Within scalar-relativistic LDA, an isolated Nb⁰–Lu⁰ atom pair (lowest-energy state found, separate α and β spatial orbitals) (remark: unlike r2SCAN's) is found to have a number of excess majority-spin electrons at a distance of 1.4 Å of 2, a number of excess majority-spin electrons at a distance of 1.5 Å of 2, a number of excess majority-spin electrons at a distance of 1.6 Å of 2 and a number of excess majority-spin electrons at a distance of 1.8 Å of 2. an isolated pair of neutral Nb and Hg atoms (lowest electronic state found, spin-unrestricted) was studied in scalar-relativistic r2SCAN, where its number of excess majority-spin electrons at a distance of 2.6 Å equals 5 and its number of excess majority-spin electrons at a distance of 2.8 Å equals 5.